cubic cobalt disilicide [Fm-3m], P at an interstitial site (P_i), P kicks out one Co and occupies its site, PH3 and H2 partial pressures of 1 bar each, neglecting compound formation by RPBE on rescaled r²SCAN geometries (remark: not checked against measurements) -> log10 of the solubility in P atoms per host atom (100 °C) -14.5, log10 of the solubility in P atoms per host atom (400 °C) -7.6, log10 of the solubility in P atoms per host atom (800 °C) -4.2